Calculated properties

PET-MAD-S 1.6 (machine-learned potential) run on monoclinic Nb6C5 (space group C2/m), Ta substituting for Nb (site 1 of 2), 1 in 18 finished: substitutional energy = -0.1 eV
r²SCAN run on AgAlBaGe2 (space group I-4m2, tetragonal) finished: D(E) averaged from about 0.4 eV below to about 0.4 eV above EF = 0.306 states/eV per atom
HSE06 run on Sc9ZrAl2 (space group P4/mmm), Cd substituting for Al, 1 in 4 finished: D(E) averaged from about 0.4 eV below to about 0.4 eV above EF = 0.916 states/eV per atom
r²SCAN run on PdAuBi4 (space group P21/c) finished: mean atomic volume = 27 Å³/atom
HSE06 run on CaMg5La2 (space group I4/mmm) (remark: doubtful: it includes the strain energy of another functional's geometry) finished: ΔHf = -0.1 eV/atom
r²SCAN run on luzonite AsCu3S4, C_S, substituted fraction x = 1/16 finished: D(E) averaged from about 0.4 eV below to about 0.4 eV above EF = 0.311 states/eV per atom
r²SCAN run on Ca2GaPd2 (010) (space group C2/c, monoclinic), 5.6 Å thin film finished: γ_surf = 1.1 J m-2
r²SCAN run on Al3GeSi2Sr3Zn6 (space group C2, monoclinic) finished: D(E) averaged from about 0.4 eV below to about 0.4 eV above EF = 0.213 states/eV per atom, alloy formation enthalpy from the Imm2 parent compounds SrZn2AlSi and SrZn2AlGe = 0.390 meV/atom
HSE06 run on AlB2-type thorium disilicide (11-20), 12.3 Å thin film finished: D(E) averaged from about 0.2 eV below to about 0.2 eV above EF = 0.465 states/eV per atom
OFR2 run on Au3Y (space group Pmmn, orthorhombic) (remark: doubtful: it includes the strain energy of another functional's geometry) finished: ΔHf = -0.7 eV/atom
optB88-vdW run on PtSe2Br2 (space group C2/m), sheet, 1 layer finished: ionization potential = 6.1 eV
vdW-DF3-opt2 run on Ag3Cu (space group P4/mmm, tetragonal), v_Ag^{×} (site 1 of 4), 32-atom host supercell, Cu-rich regime (remark: doubtful: it includes the strain energy of another functional's geometry) finished: E_f = 1.3 eV